Calculated properties

* TiMnRhSi (titanium manganese rhodium silicide) in F-43m: optB88-vdW Hill-averaged Poisson ratio 0.291, longitudinal sound velocity vl (polycrystalline) 6.923 km/s, transverse acoustic velocity vT in polycrystalline form 3.757 km/s, Debye characteristic temperature from elastic data 533.6 K
* CuAl5O8 (copper aluminum oxide) in F-43m: HSE Hill-averaged Poisson ratio 0.301, longitudinal sound velocity vl (polycrystalline) 9.007 km/s, transverse acoustic velocity vT in polycrystalline form 4.805 km/s, Debye characteristic temperature from elastic data 762.6 K
* TiAuGa intermetallic in F-43m: GGA-PBEsol Hill-averaged Poisson ratio 0.333, longitudinal sound velocity vl (polycrystalline) 4.561 km/s, transverse acoustic velocity vT in polycrystalline form 2.284 km/s, Debye characteristic temperature from elastic data 290.3 K
* Hf4BN3 in Pm-3m: r²SCAN Hill-averaged Poisson ratio 0.215, longitudinal sound velocity vl (polycrystalline) 6.149 km/s, transverse acoustic velocity vT in polycrystalline form 3.705 km/s, Debye characteristic temperature from elastic data 532.6 K
* Y3SiC in Pm-3m: r²SCAN Hill-averaged Poisson ratio 0.193, longitudinal sound velocity vl (polycrystalline) 6.281 km/s, transverse acoustic velocity vT in polycrystalline form 3.873 km/s, Debye characteristic temperature from elastic data 453.4 K
* half-Heusler TiPdSn: GGA-PBEsol Hill-averaged Poisson ratio 0.326, longitudinal sound velocity vl (polycrystalline) 5.091 km/s, transverse acoustic velocity vT in polycrystalline form 2.589 km/s, Debye characteristic temperature from elastic data 322.6 K
* MgScIrPt intermetallic in F-43m: r²SCAN Hill-averaged Poisson ratio 0.391
* Sc3Sb (scandium antimonide) in Pm-3n: GGA-PBEsol Hill-averaged Poisson ratio 0.267, longitudinal sound velocity vl (polycrystalline) 5.007 km/s, transverse acoustic velocity vT in polycrystalline form 2.823 km/s, Debye characteristic temperature from elastic data 334.2 K
* RhIn2 intermetallic in Fm-3m: GGA-PBEsol Hill-averaged Poisson ratio 0.367, longitudinal sound velocity vl (polycrystalline) 4.114 km/s, transverse acoustic velocity vT in polycrystalline form 1.884 km/s, Debye characteristic temperature from elastic data 230.2 K
* zinc blende SiGe, at 1.5 GPa: GGA-PBEsol Hill-averaged Poisson ratio 0.228, longitudinal sound velocity vl (polycrystalline) 6.422 km/s, transverse acoustic velocity vT in polycrystalline form 3.811 km/s, Debye characteristic temperature from elastic data 456.4 K
* NbCo4Al intermetallic in F-43m: SG4 Hill-averaged Poisson ratio 0.314, longitudinal sound velocity vl (polycrystalline) 6.701 km/s, transverse acoustic velocity vT in polycrystalline form 3.492 km/s, Debye characteristic temperature from elastic data 511.5 K
* A15 Zr3Au: GGA-PBEsol Hill-averaged Poisson ratio 0.300, longitudinal sound velocity vl (polycrystalline) 4.652 km/s, transverse acoustic velocity vT in polycrystalline form 2.486 km/s, Debye characteristic temperature from elastic data 303.5 K
* KCaIrH6 (potassium calcium iridium hydride) in F-43m: LDA Hill-averaged Poisson ratio 0.283, longitudinal sound velocity vl (polycrystalline) 4.033 km/s, transverse acoustic velocity vT in polycrystalline form 2.218 km/s, Debye characteristic temperature from elastic data 330.4 K
* La2RuPd in Amm2: GGA-PBEsol Hill-averaged Poisson ratio 0.383, longitudinal sound velocity vl (polycrystalline) 3.397 km/s, transverse acoustic velocity vT in polycrystalline form 1.481 km/s, Debye characteristic temperature from elastic data 174.5 K
* Cs2NaLuI6 (cesium sodium lutetium iodide) in Fm-3m: N12 Hill-averaged Poisson ratio 0.278, longitudinal sound velocity vl (polycrystalline) 2.144 km/s, transverse acoustic velocity vT in polycrystalline form 1.188 km/s, Debye characteristic temperature from elastic data 110.7 K
* LiZrRhPb in F-43m: GGA-PBEsol Hill-averaged Poisson ratio 0.299, longitudinal sound velocity vl (polycrystalline) 4.543 km/s, transverse acoustic velocity vT in polycrystalline form 2.432 km/s, Debye characteristic temperature from elastic data 314.4 K
* Sr2ScAuO6 in Fm-3m: GGA-PBEsol Hill-averaged Poisson ratio 0.268, longitudinal sound velocity vl (polycrystalline) 6.377 km/s, transverse acoustic velocity vT in polycrystalline form 3.591 km/s, Debye characteristic temperature from elastic data 509.1 K
* PtPdAgMg intermetallic in Pmmm: GGA-PBEsol Hill-averaged Poisson ratio 0.325, longitudinal sound velocity vl (polycrystalline) 4.444 km/s, transverse acoustic velocity vT in polycrystalline form 2.264 km/s, Debye characteristic temperature from elastic data 303.2 K
* VIrSi (vanadium iridium silicide) in F-43m: GGA-PBEsol Hill-averaged Poisson ratio 0.333, longitudinal sound velocity vl (polycrystalline) 5.817 km/s, transverse acoustic velocity vT in polycrystalline form 2.909 km/s, Debye characteristic temperature from elastic data 390.7 K
* YLaSi2 (yttrium lanthanum silicide) in Amm2: GGA-PBEsol Hill-averaged Poisson ratio 0.241, longitudinal sound velocity vl (polycrystalline) 5.431 km/s, transverse acoustic velocity vT in polycrystalline form 3.173 km/s, Debye characteristic temperature from elastic data 368.1 K
* Mg3AuN (magnesium gold nitride) in Pm-3m: optB88-vdW Hill-averaged Poisson ratio 0.261, longitudinal sound velocity vl (polycrystalline) 5.064 km/s, transverse acoustic velocity vT in polycrystalline form 2.882 km/s, Debye characteristic temperature from elastic data 384.4 K
* zinc blende indium nitride: GGA-PBEsol Hill-averaged Poisson ratio 0.327, longitudinal sound velocity vl (polycrystalline) 5.458 km/s, transverse acoustic velocity vT in polycrystalline form 2.765 km/s, Debye characteristic temperature from elastic data 370.0 K; vs observed: InN (wurtzite, P63mc): Debye temperature = 660 K (calorimetric, calorimetry)
* Zr3P4 (zirconium phosphide) in I-43d: GGA-PBEsol Hill-averaged Poisson ratio 0.256, longitudinal sound velocity vl (polycrystalline) 6.777 km/s, transverse acoustic velocity vT in polycrystalline form 3.881 km/s, Debye characteristic temperature from elastic data 500.1 K
* LiZrCu4 in F-43m: GGA-PBEsol Hill-averaged Poisson ratio 0.306, longitudinal sound velocity vl (polycrystalline) 5.260 km/s, transverse acoustic velocity vT in polycrystalline form 2.781 km/s, Debye characteristic temperature from elastic data 388.2 K